Calculated properties

Within r2SCAN, orthorhombic TaTe5 [Cmcm] is found to have a magnetic moment per atom of 0.00 Bohr magnetons per atom.
Within r2SCAN+U, triclinic Sr12Co6Si11O39(CO3) [P1] is found to have a magnetic moment per atom of 0.00 Bohr magnetons per atom.
orthorhombic YSn3 [Cmcm] was studied in r2SCAN, where its magnetic moment per atom equals 0.00 Bohr magnetons per atom.
Within HSE06, tetragonal BeZnSi2As4 [I-42m] is found to have a magnetic moment per atom of 0.00 Bohr magnetons per atom.